[r²SCAN ΔSCF] amorphous phase of In-Ga-Zn-O with 3:1:2 cation stoichiometry, nearest metal to an H on metal at an O vacancy holding one H (charge -1; with two electrons trapped on metals) (remark: not checked against measurements; a learned potential made the glass; most sites may ionize in a larger cell; most sites are probably less stable than at charge +1): scatter (1σ) of the core-level Ga 2p binding-energy shift (over 4 sites where that is Ga) = 0.36 eV, scatter (1σ) of the core-level Zn 2p binding-energy shift (over 9 sites where that is Zn) = 0.27 eV